First-principles data

DFT (r2SCAN) gives the (10-12) surface of Sc3InN2 (P63/mmc) a surface formation energy of 1.5 J m-2.
DFT (r2SCAN) gives the (1 0 0) facet of Ba₂YPaO₆ (Fm3̄m) a surface formation energy of 0.9 J m-2.
DFT (r2SCAN) gives the (0 1 1) facet of AgMoO₂(AsO₄) (Pnma) a surface formation energy of 0.5 J m-2.
DFT (r2SCAN) gives the (1 1 1) facet of Sc₅Rh₂Ga₄ (Pbam) a surface formation energy of 1.5 J m-2.